Calculated properties

Ta3Nb3Pd2 (C2/m) | r2SCAN meta-GGA | electrons per atom (filled shells, Ta 5d): 3.9 | band centre from the Fermi level (filled shells, Ta 5d): -2.14 eV | electrons per atom (filled shells, Nb 4d): 4.3 | band centre from the Fermi level (filled shells, Nb 4d): -2.13 eV | electrons per atom (filled shells, Pd 4d): 9.1 | band centre from the Fermi level (filled shells, Pd 4d): -3.94 eV
La$_5$Ag$_4$In (P4/mmm, no. 123) | r2SCAN meta-GGA | electrons per atom (filled shells, In 5s): 1.2 | band centre from the Fermi level (filled shells, In 5s): -5.33 eV | electrons per atom (filled shells, In 5p): 2.0 | band centre from the Fermi level (filled shells, In 5p): -1.43 eV
LaPdAu$_2$ (Pmmn, no. 59) | r2SCAN meta-GGA | electrons per atom (filled shells, Au 5d): 9.6 | band centre from the Fermi level (filled shells, Au 5d): -4.59 eV
Ni$_3$Pd$_4$Cu$_2$ (C2/m, no. 12) | r2SCAN meta-GGA | electrons per atom (filled shells, Ni 3d): 8.7 | band centre from the Fermi level (filled shells, Ni 3d): -2.03 eV | electrons per atom (filled shells, Pd 4d): 9.4 | band centre from the Fermi level (filled shells, Pd 4d): -3.08 eV | electrons per atom (filled shells, Cu 3d): 9.8 | band centre from the Fermi level (filled shells, Cu 3d): -2.62 eV
TaCr$_2$Si$_6$ (C222, no. 21) | r2SCAN meta-GGA | electrons per atom (filled shells, Ta 5d): 4.7 | band centre from the Fermi level (filled shells, Ta 5d): -3.41 eV | electrons per atom (filled shells, Cr 3d): 5.5 | band centre from the Fermi level (filled shells, Cr 3d): -2.35 eV | electrons per atom (filled shells, Si 3p): 2.7 | band centre from the Fermi level (filled shells, Si 3p): -5.20 eV
ReTeS (F-43m) | r2SCAN meta-GGA | electrons per atom (filled shells, Re 5d): 5.7 | band centre from the valence band top (filled shells, Re 5d): -4.08 eV | electrons per atom (filled shells, Te 5s): 1.8 | band centre from the valence band top (filled shells, Te 5s): -12.01 eV | electrons per atom (filled shells, Te 5p): 4.2 | band centre from the valence band top (filled shells, Te 5p): -3.64 eV
BaTa$_2$As$_2$ (I4/mmm, no. 139) | r2SCAN meta-GGA | electrons per atom (filled shells, As 4p): 4.0 | band centre from the Fermi level (filled shells, As 4p): -3.42 eV
Sr$_4$GaP$_4$ (P4$_2$/nmc, no. 137) | r²SCAN+rVV10 | electrons per atom (filled shells, Ga 4s): 1.0 | band centre from the Fermi level (filled shells, Ga 4s): -7.29 eV | electrons per atom (filled shells, Ga 4p): 2.1 | electrons per atom (filled shells, P 3p): 4.5 | band centre from the Fermi level (filled shells, P 3p): -1.23 eV
C$_8$H$_{11}$ClCoN$_3$O$_5$P (C2/m, no. 12) | r²SCAN+rVV10 | electrons per atom (filled shells, Cl 3p): 5.6 | band centre from the valence band top (filled shells, Cl 3p): -2.84 eV
Ba2Ag3Sn5 (P-4m2) | r2SCAN meta-GGA | electrons per atom (filled shells, Sn 5p): 2.9 | band centre from the Fermi level (filled shells, Sn 5p): -2.89 eV
Rb$_3$Ac$_2$PuS$_6$ (C2/m, no. 12) | r²SCAN+rVV10 | electrons per atom (filled shells, Pu 5f): 5.3 | band centre from the valence band top (filled shells, Pu 5f): -0.57 eV | electrons per atom (filled shells, S 3p): 4.8 | band centre from the valence band top (filled shells, S 3p): -2.40 eV
Na2CeBiS4 (P2/m) | r2SCAN meta-GGA | electrons per atom (filled shells, S 3p): 4.8 | band centre from the valence band top (filled shells, S 3p): -3.25 eV
Ag$_3$Au$_{12}$Zn (P4/mmm, no. 123) | r2SCAN meta-GGA | electrons per atom (filled shells, Ag 4d): 9.9 | band centre from the Fermi level (filled shells, Ag 4d): -4.56 eV | electrons per atom (filled shells, Au 5d): 9.8 | band centre from the Fermi level (filled shells, Au 5d): -4.46 eV | electrons per atom (filled shells, Zn 3d): 10 | band centre from the Fermi level (filled shells, Zn 3d): -7.87 eV
La3Pd4Si4 (Immm) | r2SCAN meta-GGA | electrons per atom (filled shells, Si 3p): 2.9 | band centre from the Fermi level (filled shells, Si 3p): -2.79 eV
Pt3Bi4Te2 (P31m) | r²SCAN+rVV10 | electrons per atom (filled shells, Te 5s): 1.9 | band centre from the Fermi level (filled shells, Te 5s): -11.71 eV | electrons per atom (filled shells, Te 5p): 4.2 | band centre from the Fermi level (filled shells, Te 5p): -3.50 eV
TaRuBe (P-62m) | r2SCAN meta-GGA | electrons per atom (filled shells, Ta 5d): 3.7 | band centre from the Fermi level (filled shells, Ta 5d): -2.62 eV | electrons per atom (filled shells, Ru 4d): 7.2 | band centre from the Fermi level (filled shells, Ru 4d): -2.89 eV
Tl$_2$CaP$_2$O$_6$ (R$\bar{3}$m, no. 166) | r2SCAN meta-GGA | electrons per atom (filled shells, O 2p): 5.0 | band centre from the valence band top (filled shells, O 2p): -3.05 eV
La$_2$CuAu$_3$Ga$_4$ (P$\bar{4}$m2, no. 115) | r2SCAN meta-GGA | electrons per atom (filled shells, Au 5d): 9.5 | band centre from the Fermi level (filled shells, Au 5d): -5.27 eV | electrons per atom (filled shells, Ga 4s): 1.3 | band centre from the Fermi level (filled shells, Ga 4s): -6.49 eV | electrons per atom (filled shells, Ga 4p): 2.3 | band centre from the Fermi level (filled shells, Ga 4p): -2.88 eV
Y5Pt2Bi (I4/mcm) | r2SCAN meta-GGA | electrons per atom (filled shells, Bi 6p): 3.9 | band centre from the Fermi level (filled shells, Bi 6p): -3.00 eV
Y$_2$MgIr$_4$Sn$_3$ (P$\bar{4}$m2, no. 115) | r2SCAN meta-GGA | electrons per atom (filled shells, Y 4d): 1.9 | band centre from the Fermi level (filled shells, Y 4d): -2.65 eV | electrons per atom (filled shells, Ir 5d): 8.3 | band centre from the Fermi level (filled shells, Ir 5d): -2.55 eV | electrons per atom (filled shells, Sn 5s): 1.4 | band centre from the Fermi level (filled shells, Sn 5s): -8.40 eV
Ni3PdPt (C2/m) | r2SCAN meta-GGA | electrons per atom (filled shells, Ni 3d): 8.7 | band centre from the Fermi level (filled shells, Ni 3d): -2.19 eV | electrons per atom (filled shells, Pd 4d): 9.3 | band centre from the Fermi level (filled shells, Pd 4d): -3.09 eV | electrons per atom (filled shells, Pt 5d): 9.0 | band centre from the Fermi level (filled shells, Pt 5d): -3.69 eV
Ho2Co3Si5 (C2/c) | r2SCAN meta-GGA | electrons per atom (filled shells, Ho 5d): 2.5 | band centre from the Fermi level (filled shells, Ho 5d): -3.29 eV | electrons per atom (filled shells, Co 3d): 8.0 | band centre from the Fermi level (filled shells, Co 3d): -2.08 eV | electrons per atom (filled shells, Si 3p): 2.8 | band centre from the Fermi level (filled shells, Si 3p): -4.07 eV
AlB2-type calcium disilicide (P6/mmm, no. 191) | r2SCAN meta-GGA | electrons per atom (filled shells, Si 3p): 3.3 | band centre from the Fermi level (filled shells, Si 3p): -4.12 eV
Cu$_2$InAlTe$_4$ (I$\bar{4}$2m, no. 121) | r²SCAN+rVV10 | electrons per atom (filled shells, Te 5s): 1.7 | band centre from the valence band top (filled shells, Te 5s): -11.78 eV | electrons per atom (filled shells, Te 5p): 4.5 | band centre from the valence band top (filled shells, Te 5p): -3.32 eV
Ca$_2$InGaF$_8$ (P2/m, no. 10) | r2SCAN meta-GGA | electrons per atom (filled shells, Ga 4p): 0.6 | band centre from the valence band top (filled shells, Ga 4p): -6.68 eV | electrons per atom (filled shells, F 2p): 5.7 | band centre from the valence band top (filled shells, F 2p): -5.07 eV
Tl$_2$YUS$_4$ (P2/m, no. 10) | r²SCAN+rVV10 | electrons per atom (filled shells, Tl 6s): 1.9 | band centre from the valence band top (filled shells, Tl 6s): -6.02 eV | electrons per atom (filled shells, Tl 6p): 0.9 | electrons per atom (filled shells, Y 4d): 1.8 | electrons per atom (filled shells, U 6d): 2.1 | electrons per atom (filled shells, U 5f): 3.1
Ba2Pd6Sb (C2/m) | r2SCAN meta-GGA | electrons per atom (filled shells, Ba 5p): 6.0 | band centre from the Fermi level (filled shells, Ba 5p): -13.20 eV | electrons per atom (filled shells, Pd 4d): 9.5 | band centre from the Fermi level (filled shells, Pd 4d): -2.59 eV | electrons per atom (filled shells, Sb 5s): 1.6 | band centre from the Fermi level (filled shells, Sb 5s): -9.95 eV
Cs$_2$NaAmF$_6$ (Fm$\bar{3}$m, no. 225) | r2SCAN meta-GGA | electrons per atom (filled shells, Cs 5p): 5.9 | band centre from the valence band top (filled shells, Cs 5p): -8.40 eV | electrons per atom (filled shells, Am 6d): 1.0 | band centre from the valence band top (filled shells, Am 6d): -5.54 eV | electrons per atom (filled shells, Am 5f): 6.2 | band centre from the valence band top (filled shells, Am 5f): -0.51 eV
Bi$_{12}$FeO$_{20}$ (I222, no. 23) | r²SCAN+U | electrons per atom (filled shells, O 2p): 5.0 | band centre from the valence band top (filled shells, O 2p): -2.54 eV
FeAl$_2$Se$_4$ (I$\bar{4}$, no. 82) | r2SCAN meta-GGA | electrons per atom (filled shells, Fe 3d): 6.4 | band centre from the valence band top (filled shells, Fe 3d): -3.11 eV | electrons per atom (filled shells, Al 3p): 1.7 | electrons per atom (filled shells, Se 4p): 4.7 | band centre from the valence band top (filled shells, Se 4p): -3.19 eV
La$_2$Ag$_4$Zn$_3$Al (P$\bar{4}$m2, no. 115) | r2SCAN meta-GGA | electrons per atom (filled shells, Zn 3d): 10 | band centre from the Fermi level (filled shells, Zn 3d): -7.42 eV | electrons per atom (filled shells, Al 3p): 2.7 | band centre from the Fermi level (filled shells, Al 3p): -2.38 eV
ScSnTe$_3$ (P2$_1$/m, no. 11) | r²SCAN+rVV10 | electrons per atom (filled shells, Sc 3d): 1.7 | band centre from the Fermi level (filled shells, Sc 3d): -2.00 eV | electrons per atom (filled shells, Sn 5s): 1.7 | band centre from the Fermi level (filled shells, Sn 5s): -6.55 eV | electrons per atom (filled shells, Sn 5p): 2.1 | electrons per atom (filled shells, Te 5s): 1.8